Formula & Symmetry & Case & Theory & Remark & Result \\
\hline
single Y impurity in organosilicate low-k glass (SiCOH) with one methyl group for each three Si & - & in charge state +1, mean value across supercells & HSE06 on r2SCAN geometries & not checked against measurements; the glass is a bond-switching model; a lower path may be missing; a saddle is unconfirmed & migration energy barrier to a distance of 10 Å, referenced to the lowest site 3.64 eV \\
α-cristobalite SiO₂(101) slab with 4.9 single Si–OH groups per square nanometer of surface & - & reaction O-Zr(C5H5)(NMe2)2* + H2O2 → O-Zr(C5H5)(NMe2)(OOH)* + HNMe2 (co-reactant's ligand exchange; following O-H* + ZrCp(NMe2)3 → O-Zr(C5H5)(NMe2)2* + HNMe2; the grafted Zr is bonded to one O of the surface), simulation box cross-sectional area: 1.63 nm2 & rev-vdW-DF2//r2SCAN+rVV10 & r2SCAN+rVV10 missed its lab check on barriers; a barrierless path may exist; a lower path may exist & energy barrier relative to the adsorbed reactants 0.01 eV; E_TS relative to the separated reactants -0.38 eV; E(TS) − E(adsorbed products) 0.86 eV; overall energy barrier including desorption (largest rise from any state to a subsequent one) 0.55 eV \\
monoclinic hafnium dioxide & #14 & sulfur–tantalum complex (S_O–Ta_Hf), charge -1, spin 1, on the O site with 3 Hf at a mean 2.08 Å, about C1 symmetry, nucleus: Hf with 7 O at 2.06 to 2.25 Å, 3.32 Å from the atom with the most spin & r2SCAN on HSE06 geometries & hardly checked against measurements for such a metal; the isotropic part lacks core polarization & Hf-177 isotropic HFCC 4.22 MHz; ¹⁷⁷Hf anisotropic hyperfine parameter b (A∥ = a + 2b) -0.14 MHz \\
the gas-phase insertion Nb(CH3)3Cl2 + SiCl2 → Nb(SiCl2CH3)(CH3)2Cl2 & - & - & ωB97M-V//ωB97X-D3(BJ) & - & Eckart tunneling coefficient of the highest-lying transition state at 100 °C 1; Eckart tunneling coefficient of the highest-lying transition state at 200 °C 1; Eckart tunneling coefficient of the highest-lying transition state at 300 °C 1; Eckart tunneling coefficient of the highest-lying transition state at 400 °C 1 \\
hydroxylated rutile SnO2(110), with 4.7 terminal OH and 4.7 bridging OH per nm² & - & ordered monolayer of the aminosilane C14H16F17NSi (O-H* + R-SiMe2(NMe2) → O-SiMe2R* + HNMe2, R = 1H,1H,2H,2H-perfluorodecyl), molecular coverage 3.11 nm⁻², 2 per periodic cell & optB88-vdW on rev-vdW-DF2 geometries & this kind of calculation missed its lab check; sensitive to the slab's thickness; such changes were mostly too negative & Φ_coated − Φ_uncoated (step in E_vac at zero band bending) 0.93 eV \\
W-site Ti at the commensurate WSi₂(110)/TaN(0001) heterointerface, with tetragonal WSi₂ and Ta-terminated TaN of WC type & - & on the highest-compression W site, 1 solute per 0.71 nm², 4:9 surface-cell ratio, 0.2° in-plane rotation, TaN under 3.1% and 2.3% strain & DFT-r2SCAN & not checked against measurements; an idealized interface, with no sites tried inside the TaN & energy of the segregated solute minus that of the solute on a substitutional site in bulk WSi₂ -0.13 eV \\
CH₃CH₂OH(ads) → CH₃CHOH(ads) + H(ads) on MeCp-covered Ru(0001) (1.9 MeCp/nm²) & - & slab area 1.59 × 10⁻¹⁴ cm² per cell & harmonic transition-state theory on rev-vdW-DF2 & this method missed its lab check on clean surfaces' barriers; any barrier to entering the layer is left out & log10(reaction probability per collision from the gas) at 300 °C, site blocking by the layer ignored -4.1 \\
aqueous oxidation of the Si-H bond of SiH₂(SiH₃)-H (a cluster model of silicon) by H₂O₂ with F⁻ & - & stepwise oxidation by 1 molar preassociated etchant with 3 added explicit waters & r2SCAN-D4/SMD//B3LYP-D4 & this method missed its lab check & ΔG(separated reactants → reactant complex) at 25 °C 25.2 kJ/mol; activation free energy from the separated reactants to the first transition state (Si–F bond formation) at 25 °C 61.6 kJ/mol; relative Gibbs energy of the intermediate adduct (25 °C, separated reactants taken as zero) 56.1 kJ/mol; ΔG‡ of TS2 for H transfer with O–H formation, Si–H cleavage and O–O cleavage at 25 °C, measured from the separated reactants 81.3 kJ/mol; Gibbs free energy of the product complex relative to the separated reactants at 25 °C -391.0 kJ/mol \\
reaction Ru(acac)2(CO)2* → Ru(CH3C(O)CC(CH3)O)(acac)(CO)2* + H* on Al-terminated RuAl(100) precovered with 11.2 H per nm² & - & 1.61 nm² cell, acac: acetylacetonate & harmonic transition-state theory on rev-vdW-DF2 & this method missed its lab check on clean surfaces' barriers; the barrier may be far too high, as the path may not begin at the reactant's lowest pose; any barrier to entering the layer is left out; may be too fast, as any rise to the separated fragments isn't counted & log10(reaction probability per collision from the gas) at 300 °C, site blocking by the layer ignored 0.0 \\
atom of tantalum bound to the silicon-terminated (101̄2) face of TaSi₂ already covered with 2.6 SiCl units per square nanometer & - & slab area 1.53 × 10⁻¹⁴ cm² per cell & optB88-vdW//rev-vdW-DF2 & the same calculation in rev-vdW-DF2 missed its lab check on clean surfaces & E_f vs. bulk Ta 0.58 eV; weakening of adsorption relative to the clean surface (positive if weaker) -0.38 eV \\
wurtzite zinc(II) oxide & - & copper–lithium complex (Cu_Zn–Li_Zn), 0 charge state, spin-1, near-Cs symmetry & r2SCAN on HSE06 geometries & - & integrated spin density summed over all Cu sites 0.90 electrons; integrated spin density summed over all Li sites 0.00 electrons; integrated spin density summed over all O sites 1.00 electrons; integrated spin density summed over all Zn sites 0.09 electrons \\
OH-terminated m-ZrO₂(001) (7.5 bridging OH nm⁻²) & - & surface O atom (bonded to 2 Zr, and to Hf of the adsorbate; 0.8 Å below the adsorbate-free surface's top heavy atom; one of 2 alike) beside the adsorbed product of the step O-HfCl3* + H2O → O-HfCl2(OH)* + HCl (earlier: HfCl4 binds at O-H and loses Cl as HCl), θ = 0.93 nm⁻² & r2SCAN on r2SCAN+rVV10 geometries & the product may have lower forms & O Bader charge (ground state) -1.31 e; Bader atomic charge q(O) in the core-hole final state, hole charge counted -0.81 e; initial-state O 1s CLS range over like atoms (max − min) 0.25 eV \\
Si-N cleavage reaction in the SiN_x wet etch by aqueous HF (model cluster Si(OH)₃-NH₂) & - & 2 extra explicit H2O, [etchant] = 1 M, associative pathway & LC-ωPBE-D3(BJ)/SMD//B3LYP-D4 & this method missed its lab check; ωB97M-V's Si-N barriers are far below those from measured etch rates & effective activation Gibbs energy at 25 °C (maximum rise above the lowest preceding minimum, reactants included) 26.7 kJ/mol; decadic logarithm of the Eyring–Polanyi rate per bond in s⁻¹ at 25 °C with etchant at 1 mol dm⁻³ 8.1 \\
RhSi (rhodium monosilicide) & #62 & iodine diffusing interstitially, at the energy minimum I displaces one Si atom and sits on its lattice site & PBEsol on rescaled r2SCAN geometries & not checked against measurements; the lowest interstitial has a host atom off its site, which may take a high barrier to reach; the small cell strains the interstitial, raising its energy; the small cell strains the saddle, raising its energy; a lower path may have been missed & [010] migration barrier ΔE_mig without zero-point vibrational energy (ZPVE) 2.65 eV; energy barrier for [010] diffusion with zero-point vibrational energy from r2SCAN 2.64 eV \\
indium gallium oxide (amorphous, 1 In per 1 Ga) & - & O atom (neighbours Ga at 1.96 Å (which has 5 O), Ga at 1.99 Å (4 O), In at 2.31 Å (6 O), In at 2.41 Å (7 O); 2.33 Å from the defect) at an O vacancy with one H 3.1 Å away (charge 0; as H on metal; the missing O was bonded to 1 In and 2 Ga; the metals nearest to the vacant site are Ga at 1.9 Å, Ga at 2.2 Å, In at 2.2 Å, Ga at 2.6 Å and Ga at 3.5 Å) & LAK on r2SCAN geometries & a learned potential made the glass; it may ionize in a larger cell; this form is never the stable one in HSE06 & s-projected atomic spin population (PAW sphere) 0.005 electrons; α minus β p-electron population in the atom's PAW sphere 0.052 electrons \\
W(NtBu)2(NMe2)2 adsorbed on bare TiN(111), ending in Ti & - & coverage 0.68 per nm², reacted: split into WC10H24N3 (on Ti), C2H5N (on Ti) and H (on Ti), 1 W-N and 1 C-H bonds opened & rev-vdW-DF2 & the same calculation in r2SCAN+rVV10 missed its lab check; other products may be lower & reactive adsorption energy from the gas (negative if exothermic) -7.77 eV \\